harmonic transition-state theory on RPBE//rev-vdW-DF2 gives CH3C(a) → CH2C(a) + H(a) on the Ir(100) facet a base-10 logarithm of the forward reaction rate constant in s⁻¹ at 200 °C of 3.7, a base-10 logarithm of the forward reaction rate constant in s⁻¹ at 300 °C of 5.2, a base-10 logarithm of the forward reaction rate constant in s⁻¹ at 400 °C of 6.2 and a common logarithm of the rate constant of the back reaction in s⁻¹ per site, at 300 °C and unit coverages of 7.0.
r2SCAN+rVV10//rev-vdW-DF2 gives HCOOH* → CHOH* + O* on EtCp-precovered Rh(111) (1.9 EtCp/nm²) (periodic surface cell of 1.57 square nanometres) (remark: not checked against measurements; the slab's lower magnetic state isn't used) a reaction energy for separately adsorbed reactants and products of 0.23 eV.
HSE06 ΔSCF predicts that an O atom (bonded to 1 H at 0.97 Å and 2 Al at 1.81 to 1.89 Å; bonded to the added H; 3.1 Å into the amorphous Al2O3 from the interface at the Ga face (0001) of GaN) at an O vacancy with added H (charge +3; 2.7 Å into the amorphous Al2O3 from the interface at the Ga face (0001) of GaN) in a stack of Al2O3/GaN(0001) stack (remark: atoms' shifts narrowly missed their lab check; one small model of the interface; the glass has partly ordered; includes a wider rearrangement of the stack; atoms move off their sites; the passivant doesn't stay bonded at the defect) has an O 1s chemical shift from the average binding energy in the bulk-like region of the amorphous Al2O3 in the absence of the defect of 3.33 eV.
PBE0-D3(BJ)/SMD//B3LYP-D4 gives aqueous-phase Si–Si bond scission by water (aided by H3PO4) in the SiH(SiH3)F-SiH3 cluster model of Si (microsolvated by 3 extra waters, 1 mol/L etchant, associative route) (remark: this method missed its lab check; the change with temperature is unreliable) a per-bond log10 TST rate (rate in s⁻¹) for 1 M etchant at T = 80 °C of -3.9 and a per-bond log10 TST rate (rate in s⁻¹) for 1 M etchant at T = 160 °C of -2.6.
r2SCAN on HSE06 geometries predicts that Mn on Ga's site next to Sn on Ga's site in wurtzite GaN (P63mc) (charge +1, spin 2, about C1 symmetry, nucleus: Mn with 4 N at 1.94 to 2.06 Å, part of the defect and with the most spin) (remark: transition-metal guests' couplings missed their lab check; the orbital term is left out, and may be large) has an A_iso(⁵⁵Mn) of -66.1 MHz and an axial hyperfine constant b(⁵⁵Mn) (A∥ = A_iso + 2b) of 22.1 MHz.
r2SCAN+rVV10 predicts that vanadium substituting for Bi in monoclinic BiSbTe3 (P2/m, #10) (chemically ordered alloy) has a number of unpaired electrons per defect of charge 0 of 2, a number of unpaired electrons per defect of charge -1 of 3, a m_loc(V), q = 0, PAW-sphere projection of 2.26 μ_B and a m_loc(V), q = -1, PAW-sphere projection of 2.55 μ_B.
LC-ωPBE-D3(BJ)/SMD//B3LYP-D4 gives the aqueous oxidation of the Si-Si bond of SiH(SiH3)(OH)-SiH3 (a cluster model of silicon) by ClO⁻ (3 further explicit waters, etchant at 1 mol/L, one-step oxidation) (remark: this method missed its lab check; the change with temperature is unreliable; only the oxidant's O transfer was searched, and its Cl transfer may be much faster) a per-bond log10 TST rate (rate in s⁻¹) for 1 M etchant at T = 80 °C of 4.6.
r2SCAN gives Al on Si's site next to Al on Si's site in 4H-SiC (P63mc) (on the quasi-cubic site of Si and the quasi-cubic site of Si, net spin 2 μB at charge 0 and 1 μB at charge -1, in a metastable form at charge -1) (remark: the spin is unsure; a lower electronic state was found) a mass-weighted displacement ΔQ between charge states 0 and -1 of 0.19 amu^½ Å and a maximum displacement of any atom between the q = 0 and q = -1 geometries of 0.01 Å.
r2SCAN predicts that Fe on Al's site in rhombohedral LaAlO3 (R-3c) (net spin 4 μB at charge +1 and 5 μB at charge 0) (remark: such values missed their lab check) has an emission FWHM at 0 K for electron capture in charge state +1 of 0.61 eV.
r2SCAN+rVV10 predicts that an unsupported 6-cation-layer Hf0.5Zr0.5O2 (-111) slab cleaved from the monoclinic P21/c phase (Hf and Zr in alternate planes, bare, doped with 1 N for O and 1 F for O per 44 Å² cell, dopants in the outermost cation layer) (remark: not checked against measurements) has a nitrogen dissolution energy (HF + NH3 in, H2O out) of 0.995 eV per N and a change in vacuum-level discontinuity on dopant incorporation (surface near the dopants minus remote surface) of -0.37 eV.
r2SCAN gives dissolved Os in Ti5Si3 (P63/mcm) (rich limits set by the pure elements or spontaneous vacancies, ignoring other compounds) (remark: this method missed its lab check) a Q (V_Ti mechanism, equilibrium, Ti-rich, from the most stable site) of 6.64 eV and an activation energy for Ti-vacancy-mediated diffusion at equilibrium under Si-rich conditions, referenced to the most stable site of 4.81 eV.
RPBE predicts that an isolated B adatom on Al(110) (remark: the same calculation in r2SCAN+rVV10 missed its lab check on barriers) has a hopping barrier along the easiest diffusion direction of 0.593 eV and a hopping diffusion barrier along the second easiest direction of 0.948 eV.
optB88-vdW//rev-vdW-DF2 predicts that the reaction Al(CH3CH(CH2)CH3)(Cp)* → Al(CH3CH(CH2)CH3)* + (Cp)* on Al-terminated Ni2Al3(10-11) (remark: the same calculation in rev-vdW-DF2 missed its lab check; no saddle, as the path falls straight to the products) has a proposed-path barrier height above the adsorbed initial state of 0.20 eV.
r2SCAN predicts that interstitial Ag in CaF2 (Fm-3m) (remark: the guest may have taken a host atom's site) has a Bader charge on Ag for defect charge state q = -1 of -0.53 e.
r2SCAN+rVV10 gives the reaction Ge-Se + H2O → Ge-OH + H-Se of one molecule with one Ge-Se bond in vitreous GeSe (reaction at the bond whose TS lies lowest of those examined) (remark: barely checked against measurements; a learned potential made the glass; probably about 0.2 eV too low, to judge by coupled cluster on molecules) an activation energy relative to the molecule's lowest-energy state next to the bond of 0.68 eV.
ωB97X-D3(BJ) gives the transition state of the gas-phase ligand exchange SiH2I2 + In(CH3)3 → SiHI2CH3 + InH(CH3)2 (singlet path) a magnitude of the imaginary vibrational frequency of 119 cm⁻¹, an additional inter-reactant Si–In bond distance of 2.82 Å, an order of the additional silicon-indium bond between the two reacting species from Mayer analysis of 0.23 and a sum of Hirshfeld atomic charges Σq over the fragment from reactant 1 of -0.22 e.